{"compound": "gaseous InCl2(NEt2)", "method": "PBE0-D3(BJ)", "shortest In-Cl bond length (center to ligand) [Å]": 2.310, "largest In-Cl separation between central In and a ligand Cl [Å]": 2.324, "In-N bond length (central atom to ligand) [Å]": 1.996, "IAO net atomic charge on the central indium atom [e]": 0.99, "atoms-in-molecules (AIM) charge of the central In atom [e]": 1.60}